First-principles data

transition-state theory on rev-vdW-DF2//r2SCAN+rVV10 (no better than guessing on published processes) predicts that the initial uptake of tricarbonyl(trimethylenemethane)ruthenium after the inhibitor trimethoxy(propyl)silane (100 Pa; a layer with a one-molecule gap in each cell wherever it stays) on amorphous Si3N4 film surface (4.3 NH2/nm² and 4.3 NH/nm²) against amorphous SiO2 film surface (4.1 OH/nm²) (P_prec = 10 Pa) (remark: this method missed its lab check on sticking probabilities; first steps on ideal surfaces, not a film's selectivity; one patch of a glass that a learned potential made; the limits are for a further step that takes 1 s or no time; the reference surface relaxed to a lower form; the slab has a lower form; this approach missed its lab check on selectivity) has a lower limit of log10 of the uptake rate on Si3N4 over that on SiO2 (150 °C) of -6.4, a lower limit of log10 of the uptake rate on Si3N4 over that on SiO2 (250 °C) of -6.5, a lower limit of log10 of the uptake rate on Si3N4 over that on SiO2 (350 °C) of -5.2, a upper limit of log10 of the uptake rate on Si3N4 over that on SiO2 (150 °C) of -1.2, a upper limit of log10 of the uptake rate on Si3N4 over that on SiO2 (250 °C) of 1.4 and a upper limit of log10 of the uptake rate on Si3N4 over that on SiO2 (350 °C) of 3.4.